First-principles data

Compound & Symmetry & Case & Theory & Remark & Result \\
\hline
AlH2(N(CH3)2) adsorbed on Al/Ni-terminated NiAl(110) & - & - & optB88-vdW//rev-vdW-DF2 & the same calculation in rev-vdW-DF2 missed its lab check & chemisorption or physisorption energy (negative if bound) -2.34 eV; E_f (vs. Al(s), CH4(g), NH3(g), H2(g)) -0.19 eV \\
amorphous HfO2 with 6.7×10¹⁴ OH/cm² & - & reaction O-H* + HfCp(NMe2)3 → O-Hf(C5H5)(NMe2)2* + HNMe2 (HfCp(NMe2)3 = (cyclopentadienyl)tris(dimethylamido)hafnium), 1.19 nm² supercell, gas pressure 10 Pa & transition-state theory on ωB97M-V//r²SCAN+rVV10 & r2SCAN+rVV10 missed its lab check on sticking probabilities; a lower path may exist; one patch of a glass that a learned potential made & log10 of the back-reaction rate constant in s⁻¹ at 250 °C 6.6; decadic logarithm of the reaction probability per incident molecule at 250 °C 0.0 \\
6-atom Pt cluster on the hydroxylated α-Al2O3(0001) surface (bridging OH density 15.3 nm⁻²) & - & most favorable adsorption geometry found, cluster unreacted with the surface & PBEsol & the same calculation in r2SCAN+rVV10 missed its lab check; the program warned about an electronic state & per-atom atomisation energy of the adsorbed cluster into gas-phase atoms, leaving the clean slab 4.22 eV \\
tantalum nitride Ta4N3 & I4/mmm & Ni impurity, ordered alloy, rich limits from the elemental phases or the onset of spontaneous vacancy formation, competing phases neglected & optB86b-vdW on r²SCAN geometries & the same calculation in r2SCAN missed its lab check & Q (V_Ta mechanism, equilibrium, Ta-rich, from the most stable site) 4.51 eV; equilibrium Ea for Ta-vacancy-assisted diffusion from the ground-state site, N-rich 3.72 eV \\